Simulation summary

| Formula | Symmetry | Case | Theory | Result |
|---|---|---|---|---|
| FeScSi (100) surface | I4/mmm | 3.8 Å slab | PBEsol | density of states within about 0.2 eV of the Fermi energy 1.106 states/eV per atom; spin polarization ratio near the Fermi energy -30.07 %; largest local spin magnetic moment μ_spin 2.123 μB |
| ordered Al0.625Ga0.375P0.5As0.5 | P1 | - | PET-OMat-S (machine-learned potential) | volume per atom 17.8 Å³/atom |